{"formula": "cubic V", "sg": "Fm3̄m, cubic", "xc": "PET-OMAD-S (machine-learned potential)", "structural energy difference ΔE relative to the bcc phase [meV per atom]": 265.8}
{"formula": "orthorhombic B₄Co₂Ta", "sg": "Immm, orthorhombic", "xc": "HSE06 hybrid DFT", "density of electronic states g(E) within roughly 0.2 eV on either side of the Fermi level [states/eV per atom]": 0.198}
{"formula": "monoclinic C₃GeSi₃Sn₅", "sg": "Cm, monoclinic", "case": "-1% biaxial strain in the (010) plane", "xc": "CHGNet 0.3.0 (machine-learned potential)", "remark": "without LO-TO splitting", "highest optical phonon frequency at Γ [cm-1]": 561}
{"formula": "LiTaOsGe", "sg": "F-43m", "xc": "WC", "calculated minimum direct band gap [eV]": 1.620}